Simulation summary

| formula | space group | case | theory | result |
|---|---|---|---|---|
| La₃In | P6₃/mmc, No. 194 | -3.6% biaxial strain in the (10-10) plane | DFT (PBEsol) | near-Fermi-level density of states (DOS, window half-width ≈ 0.2 eV) 1.208 states/eV per atom; strain energy per atom 18.69 meV/atom; average in-plane normal stress (+ tensile, − compressive) -2.711 GPa |
| HfTa2C3 | P-3m1 | - | PBEsol+SOC | near-Fermi-level density of states (DOS, window half-width ≈ 0.2 eV) 0.272 states/eV per atom |
| RhAuPb₄ | I422, No. 97 | -1.6% uniaxial strain along [110] | DFT (PBEsol) | near-Fermi-level density of states (DOS, window half-width ≈ 0.2 eV) 0.510 states/eV per atom; strain energy per atom 1.232 meV/atom; σ_uniaxial (tensile > 0) -1.086 GPa |
| MnFeCo₃Ni₃ | P4mm, No. 99 | - | AM05 | near-Fermi-level density of states (DOS, window half-width ≈ 0.2 eV) 1.282 states/eV per atom; spin polarization P close to the Fermi level 4.03 %; largest single-site spin moment (m_max) 2.579 Bohr magnetons |
| 1T-titanium diselenide | - | - | r2SCAN+D3(BJ) | near-Fermi-level density of states (DOS, window half-width ≈ 0.2 eV) 0.204 states/eV per atom; average band velocity magnitude at E_F 3.470 10⁵ m/s |
| FeAuNi₂ | Pmma, No. 51 | - | AM05 | near-Fermi-level density of states (DOS, window half-width ≈ 0.2 eV) 1.001 states/eV per atom; spin polarization P close to the Fermi level -67.11 %; largest single-site spin moment (m_max) 2.950 Bohr magnetons |
| NaMoS₃ | Pm-3m, No. 221 | at 1.5 GPa | DFT-LDA | near-Fermi-level density of states (DOS, window half-width ≈ 0.2 eV) 0.538 states/eV per atom |
| LiCaAgAl | F-43m, No. 216 | at 2.5 GPa | DFT (PBEsol) | near-Fermi-level density of states (DOS, window half-width ≈ 0.2 eV) 0.553 states/eV per atom; average band velocity magnitude at E_F 4.609 10⁵ m/s |
| SnCdSeTe | R3m, No. 160 | on the lattice of SnGeSeTe | DFT-LDA | near-Fermi-level density of states (DOS, window half-width ≈ 0.2 eV) 0.194 states/eV per atom; average band velocity magnitude at E_F 5.410 10⁵ m/s |
| Li₂PdI₆ | I4/mmm, No. 139 | - | r2SCAN meta-GGA | near-Fermi-level density of states (DOS, window half-width ≈ 0.2 eV) 0.046 states/eV per atom |
| WMo₂Al | Ama2, No. 40 | +2.4% uniaxial strain along [001], other dimensions held | DFT (PBEsol) | near-Fermi-level density of states (DOS, window half-width ≈ 0.2 eV) 0.452 states/eV per atom; strain energy per atom 10.52 meV/atom; σ_uniaxial (tensile > 0) 9.234 GPa |
| CuGaCr2Se6 | R3 | -0.5% uniaxial strain along [0001] | DFT-LDA | near-Fermi-level density of states (DOS, window half-width ≈ 0.2 eV) 0.359 states/eV per atom; spin polarization P close to the Fermi level 47.26 %; largest single-site spin moment (m_max) 2.300 Bohr magnetons |